Simulation summary

Ni2PtF8, (001) thin film, around 8 Å in thickness, indices relative to the ordered structure's axes / r²SCAN (remark: not the ground state) / calculated bandgap: 1.84 eV
trigonal Ba3Rh2BiO9 (P-3m1) / r²SCAN / lattice parameter along the a axis: 5.854 Å / c-axis length: 7.203 Å
(010) orthorhombic MgOsO4 surface (Cmmm), 9.7 Å slab / r²SCAN+D3(BJ) / γ_surf: 1.05 J/m²
(100) tetragonal Ga3Al2N2P3 surface (I-4m2), 3.6 Å slab / HSE06 (remark: doubtful: the cells may differ in a second way, such as a distortion that only some of them made, so their differences needn't come from the stated change) / calculated minimum direct energy gap: 1.993 eV
orthorhombic Sc2AlP3 (C222) / TASK / harmonic mean of the directional hole effective masses: 1.918 m_0
TiFeP (P-62m), (10-10) surface, 5.1 Å film / PBEsol / γ_surf: 2.94 J/m²
triclinic InAlPAs (P1), neutral point defect V_P (next to 3 Al and 1 In), 32 atoms/cell / r²SCAN / calculated largest energy gap near the Fermi level: 0.512 eV / calculated HOMO-LUMO gap: 0.336 eV
(10-10) hexagonal Sc3Cu4Si2 surface (P-62m), 16.4 Å slab / HSE06 / D(E) averaged from about 0.2 eV below to about 0.2 eV above EF: 0.361 states/eV per atom
Ni5Si, (010) thin film, approximately 11 Å thick, with Pt on the outermost Ni sites / r²SCAN (remark: doubtful) / workfunction: 5.17 eV
(110) monoclinic TlInF3 surface (C2/m), 16.7 Å slab / r²SCAN / calculated bandgap: 2.68 eV
monoclinic MgTl2SiTeSe3 (Cm) / HSE06 / enthalpy of formation: -0.68 eV/atom
monoclinic Ga7N2P4As (Cm) / r²SCAN / lattice parameter along the a axis: 6.412 Å / unit cell dimension b: 3.703 Å / c-axis length: 21.30 Å
orthorhombic TaPt2Pd (Pmmn) / r²SCAN+SOC / D(E) averaged from about 0.4 eV below to about 0.4 eV above EF: 0.440 states/eV per atom
zinc-blende CdTe, point defect Ru_Cd, 1 out of 16 / HSE06 (remark: doubtful) / calculated largest energy gap near the Fermi level: 0.501 eV / calculated HOMO-LUMO gap: 0.501 eV [experimental value: undoped CdTe (F-43m): band gap 1.47 eV (direct)]
(100) tetragonal BaGa4 surface (I4/mmm), 6.8 Å slab / r²SCAN / workfunction: 3.70 eV
UCuP2 (I4/mmm), As substituting for P (4-fold site), 5% As / r²SCAN / D(E) averaged from about 0.4 eV below to about 0.4 eV above EF: 0.684 states/eV per atom / degree of spin polarisation around EF: 62.57 % / total magnetic moment per cell: 19.95 μ_B / largest atomic spin magnetic moment: 1.984 μ_B
tetragonal HfZrCoSi2 (I-4m2) / MS0 / D(E) averaged from about 0.2 eV below to about 0.2 eV above EF: 0.535 states/eV per atom / degree of spin polarisation around EF: 31.10 % / largest atomic spin magnetic moment: 1.425 μ_B
T′-phase La2CuO4, point defect Br_O (4-fold site), x_Br = 5% / PBEsol / lattice parameter along the a axis: 4.024 Å / c-axis length: 12.59 Å / ⟨d⟩ from the doped site to its 4 NNs: 2.740 Å / lattice volume change on a per-atom basis: 3.942 %
(11-20) trigonal RaCd2As2 surface (P-3m1), 9.1 Å slab / TM (remark: doubtful: it includes the strain energy of another functional's geometry) / γ_surf: 0.60 J/m²
tetragonal BaIr2GaSn (P4/nmm), neutral point defect Sn_Ir (4-fold site), 30 atoms/cell / HSE06 / D(E) averaged from about 0.4 eV below to about 0.4 eV above EF: 0.422 states/eV per atom
(11-20) trigonal LaIrCoO6 surface (P312), 5.0 Å slab / HSE06 / largest atomic spin magnetic moment: 2.898 μ_B
orthorhombic RbSn2Br5 (Fmmm), point defect Na_Rb, 1 out of 4 / PBEsol / substitution energy E_sub: 0.87 eV
tetragonal V4MoAl (P4/mmm), point defect Tl_Al, 1 out of 4 / r²SCAN (remark: doubtful) / substitution energy E_sub: 1.84 eV
monoclinic Ga3AlPAs3 (Pc), point defect Sn_Al, 1 out of 4 / WC (remark: doubtful: it includes the strain energy of another functional's geometry) / substitution energy E_sub: 1.10 eV